At the LAK on r2SCAN geometries level, a Ga atom (bonded to 4 O; 3.94 Å from the defect) at interstitial H (charge +1; as a hydroxyl; nearest metals Ga at 2.3 Å, Zn at 2.5 Å, Zn at 2.5 Å, Ga at 2.9 Å and Ga at 3.1 Å) in amorphous oxide of Ga and Zn in the atomic ratio 2:1 (remark: such values missed their lab check; a learned potential made the glass) shows a ⁷¹Ga NMR quadrupolar coupling parameter C_Q of 11.0 MHz.
According to all-electron r2SCAN ΔSCF on r2SCAN+rVV10 geometries, a C atom (bonded to 3 H and C) of gaseous acetic acid (AcOH) (isolated molecule) has a C 1s XPS peak shift in binding energy, referenced to C with 4 bonded H neighbours in CH4 vapour of 0.71 eV.
At the HSE06 hybrid DFT level, the F_O-Si_Hf associate in hafnon (hafnium silicate) (in its lowest form at each charge) (remark: not checked against measurements) shows a minimum principal component of the elastic dipole tensor, charge state +1, Fermi level at the valence band maximum (positive for expansion) of -20.8 eV, an intermediate principal double-force moment of the defect (elastic dipole, positive = expansive), charge +1, Fermi level at the top of the valence band of -7.3 eV and a largest elastic dipole eigenvalue at charge +1, Fermi energy at the valence-band maximum (positive if the lattice expands) of 8.3 eV.
According to r2SCAN with a full core hole, an O atom (neighbours In at 2.10 Å (which has 3 O), In at 2.10 Å (5 O), In at 2.24 Å (6 O); 2.3 Å from the defect) at an O vacancy (charge 0; the missing O was bonded to 4 In; nearest metals In at 1.4 Å, In at 2.0 Å, In at 2.4 Å, In at 2.8 Å and Zn at 3.7 Å) in amorphous oxide of In and Zn in the atomic ratio 2:1 (1 eV broadening, energy scale calibrated to ZnO's measured peak) (remark: such values missed their lab check; a learned potential made the glass) has an onset energy of the oxygen K-edge NEXAFS spectrum at the 0.25 Mb level of 530.79 eV, an O K-edge XAS intensity-weighted average energy (IWAE, 528–548 eV) of 538.27 eV, a photon energy of the 1st of 4 absorption maxima at the oxygen K edge of 532.1 eV, an O K-edge NEXAFS peak energy (2nd peak out of 4) of 533.4 eV, an energy of the 3rd of 4 peaks in the O K-edge XAS spectrum of 537.4 eV and a position of the 4th of 4 absorption peaks at the O K edge of 545.2 eV.
According to HISS, N on O's site in HfO2 [Pca21] (on the O site with 4 Hf neighbours at a mean 2.18 Å, net spin 1 μB at charge 0 and 0 μB at charge -1, in a metastable form at charge 0) (remark: such values missed their lab check) has an energy released on relaxing charge state 0 from the equilibrium geometry of charge state -1 to its own of 1.30 eV, a mean number of phonons emitted (Huang–Rhys factor) on relaxing in charge state 0 from the charge -1 geometry of 40, an accepting-mode phonon energy ħΩ for charge state 0, along the 0/-1 configuration coordinate of 28 meV, an energy released on relaxing charge state -1 from the equilibrium geometry of charge state 0 to its own of 1.40 eV, a mean number of phonons emitted (Huang–Rhys factor) on relaxing in charge state -1 from the charge 0 geometry of 41 and an accepting-mode phonon energy ħΩ for charge state -1, along the 0/-1 configuration coordinate of 30 meV.
According to r2SCAN meta-GGA, an As dangling bond (backed by two Ga and one As) with added OH near the interface of Al2O3 on As-terminated GaAs(001) (1.2 Å into the GaAs from interface 2, the lower As-terminated (001) face of GaAs against Al2O3) (remark: one site in one model; one charge is only metastable; a lower structure may be missing; the passivant also bonds to other atoms; the passivant doesn't stay bonded at the defect; the defect moves or rebonds away from this site; its depth differs with its charge; the same calculation in HSE06 missed its lab check) has a defect transition level (0/-2) above EV of GaAs of -0.18 eV.
According to HSE06 hybrid DFT, the B_Si-v_Si associate in 3C-silicon carbide (3C polytype, charge -1, spin 1, about Cs symmetry, nucleus: Si with 4 C at 1.84 to 1.90 Å, 1.84 Å from the atom with the most spin) (remark: the ground state is unsure; may be spin-contaminated; the isotropic part lacks core polarization) has an isotropic hyperfine constant a(²⁹Si) of 15.2 MHz and an anisotropic HF interaction constant b for ²⁹Si (defined by A∥ = a + 2b) of 0.24 MHz.
At the r2SCAN+rVV10 level, a single V atom adsorbed on a free-standing 1H-MoS2 monolayer containing one substitutional Re at one Mo site (where it lands, in a periodic sheet of 81 atoms) shows a highest occupied level relative to vacuum on the atom side of -4.37 eV and an E_LUMO vs. vacuum level on the side with the atom of -3.98 eV.
According to transition-state theory on RPBE with r2SCAN+rVV10's prefactor, a single Ru adatom at a B step (with a triangular microfacet) of Re(0001) (remark: the same calculation in r2SCAN+rVV10 missed its lab check on barriers; the prefactor is assumed, and may be tenfold off) has a single-path rate of adatom descent at the step via atomic exchange at 25 °C of 2.0 s⁻¹, a single-path rate of adatom descent at the step via atomic exchange at 100 °C of 590 s⁻¹, a single-path rate of adatom descent at the step via atomic exchange at 250 °C of 390000 s⁻¹ and a single-path rate of adatom descent at the step via atomic exchange at 400 °C of 1.4e+07 s⁻¹.
At the HSE06 on r2SCAN geometries level, an O atom (bonded to 1 In and 2 Ga at 1.85 to 2.10 Å) in amorphous indium gallium zinc oxide with an atomic ratio of In:Ga:Zn = 2:3:1 (defect-free, quenched sample 8) (remark: such values missed their lab check; a learned potential made the glass) shows a ¹⁷O C_Q of 5.11 MHz.
At the rev-vdW-DF2 on r2SCAN+rVV10 geometries level, the reaction Sr-O + H2 → Sr-H + H-O of one molecule with one Sr-O bond in amorphous SrTiO3 network (at one 2.48 Å bond picked as typical, with the attacked Sr bonded to 6 O, and the leaving O to 1 Ti and 3 Sr at angles of 99°, 110° and 149° to the bond) (remark: not checked against measurements; a learned potential made the glass; other bonds change too; the search is unsure in glasses with a metal) shows a reactant complex energy with respect to the isolated molecule and the empty glass of 0.61 eV.
At the r2SCAN meta-GGA level, a freestanding (100) thin film (t = 0.67 nm) of tantalum carbide [Fm-3m] (3 atomic layers) shows a relaxed interlayer spacing d_1,2 (layers numbered from the top) of 2.202 Å and a relaxed interlayer spacing d_2,3 (layers numbered from the top) of 2.202 Å.